Simulation summary

Compound	Symmetry	Case	Theory	Result
Hf10Ta2Be4HgSi8Te4	Cmmm	-	r²SCAN+rVV10	shear modulus 43 GPa; Young's modulus 101 GPa
Gd2MoO6	I4_1/acd	-	DFT-r2SCAN	net moment 0.0 μB per atom
SmWN3	Pna2_1	-	DFT-r2SCAN	density 10.06 g/cm³; energy above competing phases -62 meV/atom
HfCd	P4/nmm	-	DFT-r2SCAN	bulk modulus 88 GPa
GeSi11As	Cm	phosphorus substituting for silicon	the study of a defect (r²SCAN, against HSE06's band edges)	defect's formation energy in mid-gap, under the growth that favours it -0.69 eV
spinel MgRh2O4	-	spin-restricted	DFT-r2SCAN	energy of formation -1.5 eV per atom
Na3Li3BeS4	P63mc	-	HSEsol	theoretical least direct gap 4.44 eV; density 2.03 g/cm³; energy above competing phases 35 meV/atom
NiOs15As32	C2/m	-	DFT-r2SCAN	net moment 0.0 μB per atom